- Mo<sub>3</sub>Ga<sub>8</sub> [C2/m]: DFT (r2SCAN) resistivity times mean free path along worst axis 283 ×10⁻¹⁶ Ω m²
- FeIr<sub>3</sub> [P6<sub>3</sub>/mmc]: DFT (r2SCAN) shear modulus 137 GPa, Young's modulus 358 GPa, Poisson ratio 0.30, density 19.1 g/cm³, hydrostatic bulk modulus 306 GPa, universal anisotropy index 0.26 [experimental value: FeIr3 (chengdeite, Pm-3m): density 19.3 g/cm³ (X-ray density)]
- Ba<sub>2</sub>CuAu<sub>2</sub> [C2/m]: DFT (r2SCAN) interband ε2 (3 eV) 5.4, interband ε2 (5 eV) 4.4
- Ba6MgAl2 [Immm]: DFT (r2SCAN) states at the Fermi level per eV per atom of its element (Ba 5d) 0.62, states at the Fermi level per eV per atom of its element (Al 3p) 0.68
- CaAu<sub>4</sub>Al<sub>3</sub> [P4/mmm]: DFT (r2SCAN) volume 19.6 Å³/atom
- CaZrV2O7 [C2]: r2SCAN+U shifted to the HSE06 gap refractive index at long wavelengths 2.17, electronic permittivity 4.70, refractive index at 589 nm 2.45, birefringence at long wavelengths 0.483, birefringence at 589 nm 1.001, onset of direct absorption at 1 per μm 2.51 eV
- CeGdO<sub>2</sub>Te [I4mm]: r2SCAN shifted to the HSE06 gap refractive index at 589 nm (across c) 2.54, refractive index at 589 nm (along c) 2.44
- Sr2FeSbO6 [P21/c]: r2SCAN+U energy above hull 0.0 meV/atom, density 5.97 g/cm³, formation energy with spin-orbit coupling -2.459 eV/atom